DFT results

[transition-state theory on optB88-vdW//r2SCAN+rVV10] a-Si₃N₄ with 4.3 NH₂/nm² and 4.3 NH/nm², reaction [C5HF6O2]* + Ru(EtCp)2 → EtCp* + [C5HF6O2]Ru(EtCp) (Ru(EtCp)2 = bis(ethylcyclopentadienyl)ruthenium) at a full inhibitor layer of hexafluoroacetylacetone (enol) (bound by Hhfac + NH2* → C5HO2F6* + NH3; 1.7 per nm²), 1.16 nm² cell, gas at 10 Pa (remark: not checked against measurements; from a constrained structure, not a true saddle; its edge-sharing tetrahedra may be unusually reactive; one patch of a glass that a learned potential made; the final products' energy is unknown; the slab has a lower form; with estimated vibrations): log10 of the net rate per site in s⁻¹ at 150 °C, for this reaction in the absence of competing ones = -50.3, log10 of the net rate per site in s⁻¹ at 250 °C, for this reaction in the absence of competing ones = -41.0, log10 of the net rate per site in s⁻¹ at 350 °C, for this reaction in the absence of competing ones = -34.6
[transition-state theory on ωB97M-V//r2SCAN+rVV10] a-TiO₂ with an OH site density of 4.1 sites/nm², reaction [C4H9S]* + MoO2Cl2 → Cl* + [C4H9S]MoO2Cl at a full inhibitor layer of butanethiol (bound by BuSH + OH* → C4H9S* + H2O; 2.7 per nm²), less one molecule per cell,, 1.46 nm² cell, gas at 10 Pa (remark: not checked against measurements; no saddle was found; one patch of a glass that a learned potential made; the adsorbed product is only the whole precursor, with a bridging ligand; the products lie above the transition state; with estimated vibrations): log10 of the net rate per site in s⁻¹ at 250 °C, for this reaction in the absence of competing ones = 4.1, log10 of the net rate per site in s⁻¹ at 400 °C, for this reaction in the absence of competing ones = 4.1, log10 of the net rate per site in s⁻¹ at 550 °C, for this reaction in the absence of competing ones = 4.1